Simulation summary

[ωB97M-V//ωB97X-D3(BJ)] gaseous AsO2I, name: iododioxoarsenic: contribution of iodine 5p atomic orbitals to the molecular orbital that loses an electron on vertical ionization = 91 %, contribution of oxygen 2p atomic orbitals to the molecular orbital that loses an electron on vertical ionization = 8 %, √⟨r²⟩ of the orbital emptied upon vertical ionization = 1.6 Å
[r2SCAN + Boltzmann transport] hcp Ru(0001) with one adsorbed Cl atom per cell, 101 Å² surface cell (remark: this method missed its lab check): surface diffuseness 1 − p (0 = fully specular) = 0.161, slope of film resistivity versus inverse thickness per surface, thick-film limit = 1.15 μΩ cm nm, diffuse scattering cross section per defect = 12.8 Å², defect contribution to resistivity times film thickness, relative to the clean surface and normalized to 1 defect/nm² = 0.92 μΩ cm nm